Calculations on the band of the rock of GeH3 bonded to Ge (2 modes per cell) at the reacting site before the step GeH3* → GeH* + H2(g) (at two bonded surface atoms (Ge-GeH3 and Ge-H)) on otherwise H-covered Si(110) (1.3 nm² cell) with DFT (PBEsol) (remark: not checked against measurements) yield an IIR per cell (E ⊥ surface) of 1.5 km/mol.
Calculations on the band of the C-C stretch of CH3 bonded to C (mixed with the rock of CH3 bonded to C; one mode per cell) at the reacting site after the step AsH2C(CH3)3(g) → AsHC(CH3)3* + H* (at two bonded surface atoms (bare Al and bare As)) on clean AlAs(110) (1.4 nm² cell) with r²SCAN+rVV10 (remark: not checked against measurements; the product may have lower forms) yield an IIR per cell (E ⊥ surface) of 0.3 km/mol.
With DFT (PBEsol), we obtain for the band of the Mo-Cl stretch of Cl bonded to Mo (mixed with the motion of the slab's own bonds; one mode per cell) at the reacting site after the step MoO2Cl2 → MoO2Cl* + Cl* on bare AlN(10-10) (0.9 nm² cell) (remark: not checked against measurements; the product may have lower forms; less sure, as it couples to atoms that were held; rough, from few k-points) an absolute IR intensity A per cell (E ∥ surface, both directions summed) of 25 km/mol.
Calculations on the band of the antisymmetric C-H stretch of CH3 bonded to N (the lower in wavenumber of 2 such; one mode per cell) at the reacting site after the step SiMe3(NMe2) → SiMe3* + NMe2* on clean (-111) surface of HfO2 in the monoclinic phase (A_cell = 1.3 nm²) with DFT (PBEsol) (remark: not checked against measurements; the product may have lower forms) yield an IIR per cell (E ⊥ surface) of 11 km/mol.
With DFT (PBEsol), we obtain for the band of the N-C stretch of CH3 bonded to N (mixed with the skeletal bend at Hf bonded to three N and O; N-C stretch of CH2 bonded to C and N; the higher in wavenumber of 2 such; 3 modes per cell) at the reacting site after the step O-H* + Hf(NEtMe)4 → O-Hf(NEtMe)3* + HNEtMe on Ge(100)-2×1 saturated with one OH and one H per dimer (OH groups aligned on one side of the row) (A_cell = 1.3 nm²) (remark: not checked against measurements; the product may have lower forms) an IIR per cell (E ⊥ surface) of 34 km/mol.
Calculations on the band of the twist of CH2 bonded to two C (one mode per cell) at the reacting site after the step O-H* + Si(nPr)Cl3 → O-Si(nPr)Cl2* + HCl on α-cristobalite SiO2(101) with 4.9 single silanols per nm² (1.6 nm² cell) with DFT (PBEsol) (remark: not checked against measurements; the product may have lower forms; rough, from few k-points) yield an absolute IR intensity A per cell (E ∥ surface, both directions summed) of 0.3 km/mol.
Calculations on the band of the rock of CH3 bonded to N (mixed with the bend of OH bonded to two Al; the 2nd highest in wavenumber of 3 such; 2 modes per cell) at the reacting site after the step O-H* + SiMe2(NMe2)2 → O-SiMe2(NMe2)* + HNMe2 on hydroxyl-covered (0001) face of alpha-Al2O3 with 15.3 bridged OH groups/nm² (A_cell = 1.4 nm²) with rev-vdW-DF2 (remark: not checked against measurements; the product may have lower forms) yield an IIR per cell (E ⊥ surface) of 2.9 km/mol.
Calculations on the band of the symmetric Si-Cl stretch of Cl bonded to Si (mixed with the skeletal bend at Si bonded to C, two Cl and N; one mode per cell) at the reacting site after the step N-H* + Si(nPr)Cl3 → N-Si(nPr)Cl2* + HCl on β-Si3N4(0001) (NH2: 6.0 nm⁻², NH: 6.0 nm⁻²) (A_cell = 1.5 nm²) with DFT (PBEsol) (remark: not checked against measurements; the product may have lower forms; less sure, as it couples to atoms that were held; rough, from few k-points) yield an absolute IR intensity A per cell (E ∥ surface, both directions summed) of 36 km/mol.